Simulation summary

compound, symmetry, system, functional, result
monoclinic SrCuSbOSe2, "P21/m, No. 11", "substitutional F on the Se site, Wyckoff position 2e at (0.58, 0.25, 0.71)", r²SCAN with HSE06 band edges, FWHM at 300 K of the luminescence from hole capture by a centre of charge -1 0.37 eV
β-GeSe2, P21/c, "Br on Se's site, site 4e at 0.23 0.12 0.9", r²SCAN+rVV10 with HSE06 band edges, FWHM at 300 K of the luminescence from hole capture by a centre of charge 0 0.48 eV